β-gallium oxide (#12), substitutional Re impurity at the Ga site, on the Ga site with 4 O neighbours at a mean 1.84 Å, net spin 0 μB at charge +4 and 1 μB at charge +3, in a metastable form at charge +3; HISS; ΔQ (+4/+3): 9.70 amu^½ Å; largest single-atom relaxation between charge states +4 and +3: 0.65 Å
beta-silicon nitride (#176), substitutional Tc impurity at the Si site, net spin 1 μB at charge 0 and 0 μB at charge -1; HSE06 hybrid DFT; ΔQ (0/-1): 1.40 amu^½ Å; largest single-atom relaxation between charge states 0 and -1: 0.11 Å
boron nitride (BN) (#216), substitutional Mn impurity at the B site, net spin 1 μB at charge +1 and 2 μB at charge 0, in a metastable form at charge 0; HSE06 hybrid DFT (remark: a lower electronic state was found); ΔQ (+1/0): 1.26 amu^½ Å; largest single-atom relaxation between charge states +1 and 0: 0.13 Å
wurtzite beryllium oxide (#186), substitutional Li impurity at the Be site, net spin 1 μB at charge 0 and 0 μB at charge -1; HISS; ΔQ (0/-1): 1.15 amu^½ Å; largest single-atom relaxation between charge states 0 and -1: 0.25 Å
4H-silicon carbide, substitutional Ge impurity at the Si site complexed with a substitutional Al impurity at the Si site, on the hexagonal site of Si and the hexagonal site of Si, net spin 1 μB at charge 0 and 0 μB at charge -1; DD-r2SCAN (remark: the pair isn't bound at some charges); ΔQ (0/-1): 0.48 amu^½ Å; largest single-atom relaxation between charge states 0 and -1: 0.03 Å
magnesium oxide (MgO), substitutional Na impurity at the Mg site, net spin 1 μB at charge 0 and 0 μB at charge -1; HISS; ΔQ (0/-1): 1.53 amu^½ Å; largest single-atom relaxation between charge states 0 and -1: 0.14 Å
gallium arsenide (GaAs), missing As atom complexed with a substitutional C impurity at the As site, net spin 1 μB at charge -1 and 0 μB at charge -2; DD-r2SCAN (remark: one charge is never the lowest (negative U); the pair isn't bound at some charges); ΔQ (-1/-2): 9.87 amu^½ Å; largest single-atom relaxation between charge states -1 and -2: 0.71 Å
baddeleyite (zirconia), substitutional Cu impurity at the Zr site, net spin 3 μB at charge +2 and 2 μB at charge +1; HISS (remark: the same atoms are lower as another defect; the spin is unsure); ΔQ (+2/+1): 2.79 amu^½ Å; largest single-atom relaxation between charge states +2 and +1: 0.16 Å
alpha-alumina, substitutional Co impurity at the Al site, net spin 0 μB at charge 0 and 1 μB at charge -1, in a metastable form at charge -1; DD-r2SCAN (remark: a lower electronic state was found); ΔQ (0/-1): 1.63 amu^½ Å; largest single-atom relaxation between charge states 0 and -1: 0.14 Å
silicon (Si), substitutional Zn impurity complexed with a substitutional Sn impurity, net spin 1 μB at charge -1 and 0 μB at charge -2; HISS; ΔQ (-1/-2): 1.56 amu^½ Å; largest single-atom relaxation between charge states -1 and -2: 0.08 Å
wurtzite AlN (P63mc), Mn on Al's site, net spin 3 μB at charge +1 and 4 μB at charge 0; r2SCAN meta-GGA; ΔQ (+1/0): 0.99 amu^½ Å; largest single-atom relaxation between charge states +1 and 0: 0.13 Å
Ga vacancy near the interface of Al2O3 on In0.5Ga0.5As(001) with As surface termination, 2.4 Å into the In0.5Ga0.5As from interface 2, the lower As-terminated (001) face of In0.5Ga0.5As against Al2O3, at a site bonded to 4 As; HSE06 hybrid DFT (remark: one site in one model; one charge is only metastable; the defect moves or rebonds away from this site; not converged with the cell's size; this method missed its lab check; includes rebonding); ΔQ (+1/-1): 37.1 amu^½ Å
gallium phosphide (GaP), missing Ga atom, net spin 1 μB at charge -2 and 0 μB at charge -3; DD-r2SCAN; ΔQ (-2/-3): 2.66 amu^½ Å; largest single-atom relaxation between charge states -2 and -3: 0.23 Å
rutile germanium dioxide (#136), substitutional Fe impurity at the Ge site, net spin 2 μB at charge 0 and 3 μB at charge -1, in a metastable form at charge -1; r2SCAN meta-GGA (remark: a lower electronic state was found); ΔQ (0/-1): 1.15 amu^½ Å; largest single-atom relaxation between charge states 0 and -1: 0.12 Å
interstitial H near the interface of pseudomorphic Ge on Si(001), 4.1 Å into the Si from interface 1, bonded to 2 Si at charge +1, bonded to 1 Si at charge -1; HSE06 hybrid DFT (remark: one site in one model; one charge is only metastable; its depth differs with its charge; this method missed its lab check; includes rebonding); ΔQ (+1/-1): 5.2 amu^½ Å
P on Si's site near the interface of SiO2 on Si(001) (model 3), 1.5 Å into the amorphous SiO2 from interface 2, at a site bonded to 4 O; HSE06 hybrid DFT (remark: one site in one model; one charge is only metastable; includes a wider rearrangement of the stack; not converged with the cell's size; this method missed its lab check; includes rebonding); ΔQ (+1/-1): 15.5 amu^½ Å